First-principles data

We ran r2SCAN ΔSCF on r2SCAN+rVV10 geometries on an N atom (in F5H5HfN3W; bonded to 3 H and Hf; donating an H bond to F, donating an H bond to N) of the adsorbed product of the step Hf-N-H* + WF6 → Hf-N-WF5* + HF (earlier: HfCl4 binds at N-H and loses Cl as HCl, then NH3 replaces the grafted group's Cl with NH2, releasing HCl (three times)) on NH$_2$- and NH-covered beta-phase Si$_3$N$_4$(0001) (6.0 and 6.0 per nm², respectively) (adsorbed at a surface density of 0.67 × 10¹⁴ per cm²) (remark: its lab check passed, but had no case like this; the product may have lower forms) and found that its core-level N 1s binding energy (from the vacuum level of the adsorbate-free surface, calibrated to one measured line) is 403.95 eV, its core-level N 1s binding-energy shift (relative to the substrate's own line) is 3.53 eV, its initial-state part of the N 1s shift (relative to the substrate's own line) is 2.12 eV and its final-state (screening) part of the N 1s shift (relative to the substrate's own line) is 1.41 eV. We ran HSE06 ΔSCF on r2SCAN+rVV10 geometries on a surface N atom (bonded to 2 H and Si; level with the surface's top heavy atom; one of 4 alike) of Si(100)-(2×1) slab with one NH$_2$ at the same end of every dimer in a row and one H at the opposite end and found that its core-level N 1s binding energy (from the vacuum level, calibrated to one measured line) is 402.50 eV. We ran PBEsol ΔSCF on r2SCAN+rVV10 geometries on an N atom (in H7NSi3; bonded to 3 Si, and to Si of the surface) of reacted trisilylamine (split into H7NSi3 (on Co and Si), H (on Co) and H (on Co and Si)) on clean CoSi$_2$(111) with the surface stacking sequence Si/Co/Si (adsorbed at a surface density of 0.91 × 10¹⁴ per cm²) (remark: its lab check passed, but had no case like this; other products may be lower) and found that its core-level N 1s binding energy (from the Fermi level, calibrated to one measured line) is 398.15 eV. When an N atom (in C2H5N; bonded to 2 C, and to 2 Ru of the surface) of the adsorbed product of the step NMe2* → MeN=CH2* + H* (earlier: NMe2 is adsorbed alone) on uncovered (0001) face of ruthenium (adsorbed at a surface density of 0.99 × 10¹⁴ per cm²) is calculated with r2SCAN ΔSCF on r2SCAN+rVV10 geometries (remark: its lab check passed, but had no case like this; the product may have lower forms), the core-level N 1s binding energy (from the Fermi level, calibrated to one measured line) is 398.07 eV. When an N atom (bonded to 1 Al at 2.06 Å and 4 Ti at 2.08 to 2.16 Å; bonded to the added Al; in the electrode's outer plane) at Al on Ti's site (0.3 Å outside the electrode's outer plane) in a stack of TiN(001)–amorphous HfO$_2$–TiN(001) junction is calculated with r2SCAN ΔSCF (remark: atoms' shifts narrowly missed their lab check; one small model of the interface; the stack has a lower, rebuilt form), the core-level N 1s binding energy (from the Fermi level, calibrated to one measured line) is 396.47 eV and the core-level N 1s binding-energy shift (relative to the mean line inside the electrode without the defect) is -0.66 eV. We ran PBEsol ΔSCF on r2SCAN+rVV10 geometries on an N atom (bonded to 2 C and Ti, and to Mo of the surface; one of 3 alike) of intact adsorbed Ti(NMe2)4 on uncovered (110) face of molybdenum (adsorbed at a surface density of 0.89 × 10¹⁴ per cm²) (remark: its lab check passed, but had no case like this) and found that its core-level N 1s binding energy (from the Fermi level, calibrated to one measured line) is 398.79 eV. When an N atom (in C9H24HfN3; bonded to 2 C and Hf; one of 2 alike) of the adsorbed product of the step N-H* + Hf(NEtMe)4 → N-Hf(NEtMe)3* + HNEtMe on (101)-oriented α-cristobalite SiO$_2$ with 4.9 × 10¹⁴ surface NH$_2$ groups/cm² (adsorbed at a surface density of 0.61 × 10¹⁴ per cm²) is calculated with HSE06 ΔSCF on r2SCAN+rVV10 geometries (remark: its lab check passed, but had no case like this; one of several forms of this termination; the surface is metastable, as it has a lower form; the product may have lower forms), the core-level N 1s binding energy (from the vacuum level of the adsorbate-free surface, calibrated to one measured line) is 401.72 eV. We ran HSE06 ΔSCF on r2SCAN+rVV10 geometries on an N atom (bonded to 2 C, and to Hf of the surface) of intact adsorbed pyridine on HfO$_2$ (amorphous, 6.7 surface F per nm²) (adsorbed at a surface density of 0.84 × 10¹⁴ per cm²) (remark: its lab check passed, but had no case like this; one small patch, and a learned potential made the glass; the surface is metastable, as it has a lower form) and found that its core-level N 1s binding energy (from the vacuum level of the adsorbate-free surface, calibrated to one measured line) is 405.52 eV. When an N atom (bonded to 3 Si, and to Ir of the surface) of intact adsorbed trisilylamine on Ir(111), with a quarter layer of O in fcc hollows (2×2) (coverage 0.98 per nm²) is calculated with RPBE ΔSCF on r2SCAN+rVV10 geometries (remark: its lab check passed, but had no case like this; at best metastable, as a reacted form is lower), the core-level N 1s binding energy (from the Fermi level, calibrated to one measured line) is 397.99 eV. We ran RPBE ΔSCF on r2SCAN+rVV10 geometries on an N atom (bonded to 2 C) of gaseous N,N'-diisopropylformamidine (HiPr-fmd) (isolated-molecule calculation) and found that its core-level N 1s binding energy (from the vacuum level, calibrated to one measured line) is 402.97 eV and its core-level N 1s binding-energy shift (relative to N bonded to 3 H in gaseous NH3) is -2.55 eV. When an N atom (bonded to 5 Ti at 2.13 to 2.21 Å and 1 Zr at 2.25 Å; in the electrode's outer plane) in a stack of TiN(001)–amorphous ZrO$_2$–TiN(001) junction is calculated with LAK ΔSCF on r2SCAN geometries (remark: atoms' shifts narrowly missed their lab check; one small model of the interface; the stack has a lower, rebuilt form), the core-level N 1s binding energy (from the Fermi level, calibrated to one measured line) is 397.06 eV and the core-level N 1s binding-energy shift (relative to the mean line inside the electrode) is -0.03 eV. We ran r2SCAN ΔSCF on r2SCAN+rVV10 geometries on a surface N atom (bonded to 5 Ti, and to Zr of the adsorbate; 0.1 Å above the adsorbate-free surface's top heavy atom) beside intact adsorbed Zr(NMe2)4 on bare TiN(100) (coverage 0.86 per nm²) (remark: its lab check passed, but had no case like this) and found that its core-level N 1s binding energy (from the Fermi level, calibrated to one measured line) is 397.19 eV, its core-level N 1s binding-energy shift (relative to the substrate's own line) is -0.03 eV, its initial-state part of the N 1s shift (relative to the substrate's own line) is 0.01 eV and its final-state (screening) part of the N 1s shift (relative to the substrate's own line) is -0.04 eV. We ran PBEsol ΔSCF on r2SCAN+rVV10 geometries on an N atom (bonded to H and 2 C, and to Rh of the surface) of intact adsorbed pyrrole on uncovered (111) face of rhodium (adsorbed at a surface density of 1.01 × 10¹⁴ per cm²) (remark: its lab check passed, but had no case like this) and found that its core-level N 1s binding energy (from the Fermi level, calibrated to one measured line) is 400.29 eV. We ran r2SCAN ΔSCF on r2SCAN+rVV10 geometries on a surface N atom (bonded to H and Ta; 1.7 Å above the adsorbate-free surface's top heavy atom) beside reacted H2O (split into OH (on Ta) and H (on N)) on distorted cubic TaN(100) without adsorbates (adsorbed at a surface density of 0.65 × 10¹⁴ per cm²) (remark: its lab check passed, but had no case like this; the thin slab distorts; the surface is metastable, as it has a lower form; the slab is probably too thin, so it may be 0.4 eV off; other products may be lower) and found that its core-level N 1s binding energy (from the Fermi level, calibrated to one measured line) is 396.89 eV, its core-level N 1s binding-energy shift (relative to the substrate's own line) is -1.53 eV, its initial-state part of the N 1s shift (relative to the substrate's own line) is -2.15 eV and its final-state (screening) part of the N 1s shift (relative to the substrate's own line) is 0.62 eV. When an N atom (in C2H6N; bonded to 2 C, and to Mg of the surface) of the adsorbed product of the step SiMe3(NMe2) → SiMe3* + NMe2* on bare MgO(100) (coverage 0.71 per nm²) is calculated with HSE06 ΔSCF on r2SCAN+rVV10 geometries (remark: its lab check passed, but had no case like this; the product may have lower forms), the core-level N 1s binding energy (from the vacuum level of the adsorbate-free surface, calibrated to one measured line) is 400.40 eV. When an N atom (bonded to 2 C and Si, and to Zr of the surface; one of 2 alike) of intact adsorbed SiMe2(NMe2)2 on clean ($\bar{1}$11)-oriented monoclinic ZrO$_2$ surface (adsorbed at a surface density of 0.75 × 10¹⁴ per cm²) is calculated with r2SCAN ΔSCF on r2SCAN+rVV10 geometries (remark: its lab check passed, but had no case like this), the core-level N 1s binding energy (from the vacuum level of the adsorbate-free surface, calibrated to one measured line) is 404.47 eV. We ran HSE06 ΔSCF on r2SCAN+rVV10 geometries on a surface N atom (bonded to 2 H and Al; accepting 2 H bonds from N, donating an H bond to N; level with the surface's top heavy atom; one of 6 alike) of AlN(10-10), with one NH2 on each top Al and one H on each top N (remark: its lab check passed, but had no case like this) and found that its core-level N 1s binding energy (from the vacuum level, calibrated to one measured line) is 401.88 eV and its core-level N 1s binding-energy shift (relative to the substrate's own line) is 0.94 eV. When an N atom (in C2H6N; bonded to 2 C, and to Ti of the surface) of reacted Ta(NMe2)5 (split into C8H24N4Ta (on Si and Ti) and C2H6N (on Ti)) on clean (001)-oriented C54 TiSi$_2$ surface (adsorbed at a surface density of 0.64 × 10¹⁴ per cm²) is calculated with RPBE ΔSCF on r2SCAN+rVV10 geometries (remark: its lab check passed, but had no case like this; the thin slab distorts; the surface is metastable, as it has a lower form; other products may be lower), the core-level N 1s binding energy (from the Fermi level, calibrated to one measured line) is 397.65 eV. When an N atom (bonded to N and O) of intact adsorbed N2O on Al$_2$O$_3$ (amorphous, 7.2 surface F per nm²) (adsorbed at a surface density of 0.90 × 10¹⁴ per cm²) is calculated with PBEsol ΔSCF on r2SCAN+rVV10 geometries (remark: its lab check passed, but had no case like this; one small patch, and a learned potential made the glass; the surface is metastable, as it has a lower form; less sure, as electrons probably drifted into a level that the hole pulls down), the core-level N 1s binding energy (from the vacuum level of the adsorbate-free surface, calibrated to one measured line) is 412.56 eV. We ran r2SCAN ΔSCF on HSE06 geometries on an added N atom (bonded to 3 C at 1.56 to 1.57 Å; 0.9 Å into the 4H-SiC from the interface at the Si face (0001) of 4H-SiC) at a C dangling bond (backed by three C, a C on a Si site of the top layer) with N in place of the C (charge 0; 0.9 Å into the 4H-SiC from the interface at the Si face (0001) of 4H-SiC) in a stack of SiO2 on the polar faces of 4H-SiC (model 4) (remark: atoms' shifts narrowly missed their lab check; one small model of the interface) and found that its core-level N 1s binding energy (from the valence band maximum of 4H-SiC, calibrated to one measured line) is 397.96 eV. We ran r2SCAN ΔSCF on r2SCAN+rVV10 geometries on an N atom (bonded to H and 2 C) of gaseous ethylmethylamine (HNEtMe) (isolated-molecule calculation) and found that its core-level N 1s binding energy (from the vacuum level, calibrated to one measured line) is 404.64 eV, its core-level N 1s binding-energy shift (relative to N bonded to 3 H in gaseous NH3) is -0.88 eV, its initial-state part of the N 1s shift (relative to N bonded to 3 H in gaseous NH3) is 0.14 eV and its final-state (screening) part of the N 1s shift (relative to N bonded to 3 H in gaseous NH3) is -1.02 eV. We ran PBEsol ΔSCF on r2SCAN+rVV10 geometries on an N atom (bonded to N, and to Ru of the surface) of intact adsorbed N2 on clean RuAl(110) surface (adsorbed at a surface density of 1.00 × 10¹⁴ per cm²) (remark: its lab check passed, but had no case like this) and found that its core-level N 1s binding energy (from the Fermi level, calibrated to one measured line) is 400.29 eV. We ran PBEsol ΔSCF on r2SCAN+rVV10 geometries on an N atom (bonded to 2 H, and to Si of the surface) of intact adsorbed NH2 on bare NiSi (010) substrate (Pnma axes, b < a, c) (adsorbed at a surface density of 0.89 × 10¹⁴ per cm²) (remark: its lab check passed, but had no case like this; the thin slab distorts; the surface is metastable, as it has a lower form) and found that its core-level N 1s binding energy (from the Fermi level, calibrated to one measured line) is 397.95 eV. When a surface N atom (bonded to 3 Ga, and to Hf of the adsorbate; 0.1 Å above the adsorbate-free surface's top heavy atom; one of 2 alike) beside the adsorbed product of the step HfCl4 → HfCl3* + Cl* on clean GaN(10$\bar{1}$0) surface (adsorbed at a surface density of 1.01 × 10¹⁴ per cm²) is calculated with HSE06 ΔSCF on r2SCAN+rVV10 geometries (remark: its lab check passed, but had no case like this; the product may have lower forms), the core-level N 1s binding energy (from the vacuum level of the adsorbate-free surface, calibrated to one measured line) is 401.82 eV and the core-level N 1s binding-energy shift (relative to the substrate's own line) is 0.03 eV.